First-principles data

A V_Ga⁰ center (site 7 of 8) in Ga₄N₃As in Pm, #6 (relative to the pure elements, supercell of 32 atoms) was studied in WC (remark: doubtful: it includes the strain energy of another functional's geometry), where its E_form equals 1.3 eV. A neutral Nb-on-Si antisite (10-fold site) in Ti2NbSi6 in C222 (36-atom cell, from the pure elements) was studied in r²SCAN+SOC (remark: doubtful: it includes the strain energy of another functional's geometry), where its E_form equals 1.9 eV. A Te_Sn⁰ center (site 3 of 3) in Pb₃CdSn₃Te₇ in P1, #1 (relative to the pure elements, supercell of 28 atoms) was studied in PET-MAD-S 1.6 (machine-learned potential), where its E_form equals 1.3 eV. Within AM05, a neutral Pb vacancy (next to 6 Te) in Pb4CdSTe4 in C2/m (30-atom cell, from the pure elements) (remark: doubtful: it includes the strain energy of another functional's geometry) is found to have an E_form of 1.9 eV. A V_Pd⁰ center (12-fold site) in CaPd₃Ge₂ in P6₃/mmc, #194 (relative to the pure elements, supercell of 36 atoms) was studied in DFT (PBEsol), where its E_form equals 1.5 eV. Within rVV10, a V_Te⁰ center (site 4 of 4) in Mo₄SSe₃Te₄ in P1, #1 (relative to the pure elements, supercell of 24 atoms) (remark: doubtful: it relaxed to a cell whose proportions differ from the given one's by over 8%) is found to have an E_form of 2.0 eV. Within HSE06 hybrid DFT, a neutral H interstitial in Rb2KAs in P63/mmc (32-atom cell, from the pure elements) (remark: doubtful: it includes the strain energy of another functional's geometry) is found to have an E_form of 0.7 eV. A V_Zr⁰ center (next to 4 P) in Zr₄GeP₂ in P2₁/m, #11 (relative to the pure elements, supercell of 28 atoms) was studied in r2SCAN meta-GGA, where its E_form equals 3.2 eV.